Simulation summary

| compound | space group | case | functional | remark | result |
|---|---|---|---|---|---|
| Al2La6O | Fm-3m | neutral missing oxygen atom (v_O), 36-site supercell | DFT (r2SCAN) | - | density of states within about 0.4 eV of the Fermi energy 0.973 states/eV per atom |
| AuIrSr2C | P4/mmm | calcium-on-strontium substitution (Ca_Sr), site fraction 1/12 | r2SCAN+SOC | - | density of states within about 0.4 eV of the Fermi energy 0.333 states/eV per atom |
| Al7Cu2NiPt2 | Cm | neutral aluminum-on-copper antisite (Al_Cu) (next to 5 Al and 3 Ni), 36-site supercell | optPBE-vdW | doubtful | density of states within about 0.4 eV of the Fermi energy 0.430 states/eV per atom |
| In4NAs3 | Amm2 | Ge substituting for As (site 1 of 2), 1 in 12 | DFT (PBEsol) | - | density of states within about 0.4 eV of the Fermi energy 0.233 states/eV per atom |
| Ag5Zn3La2 | C2 | - | hybrid DFT (HSE06) | - | density of states within about 0.4 eV of the Fermi energy 0.527 states/eV per atom |
| Pd12Mo | Im-3 | neutral interstitial molybdenum (Mo_i), 26-site supercell | BEEF-vdW | - | density of states within about 0.4 eV of the Fermi energy 1.009 states/eV per atom |
| Pt2In3 | P-3m1 | Tl substituting for In (11-fold site), 1 in 18 | r2SCAN+SOC | - | density of states within about 0.4 eV of the Fermi energy 0.239 states/eV per atom |
| bcc Ta | - | - | DFT-LDA | - | density of states within about 0.4 eV of the Fermi energy 1.304 states/eV per atom |
| Ga2HgZn3V2 | Fmmm | - | DFT (PBEsol) | - | density of states within about 0.4 eV of the Fermi energy 0.524 states/eV per atom; Voigt–Reuss–Hill shear modulus 71.90 GPa; Young's modulus (Voigt–Reuss–Hill average) 182.6 GPa; highest zone-center phonon frequency of the computed cell 284.8 cm-1; energy relative to the composition-weighted average of VZn2Ga and VHg2Ga in their P4/mmm forms 31.43 meV atom⁻¹; νH 0.270 |
| Pd3Rh | Pm-3m | neutral rhodium-on-palladium antisite (Rh_Pd), 32-site supercell | r2SCAN+SOC | - | density of states within about 0.4 eV of the Fermi energy 1.584 states/eV per atom |
| Al4NPAs2 | Pmm2 | carbon-on-nitrogen substitution (C_N), site fraction 1/4 | DFT-LDA | - | density of states within about 0.4 eV of the Fermi energy 0.164 states/eV per atom |
| BiIn | P4/nmm | ruthenium-on-indium substitution (Ru_In), site fraction 1/16 | DFT-LDA | - | density of states within about 0.4 eV of the Fermi energy 0.450 states/eV per atom |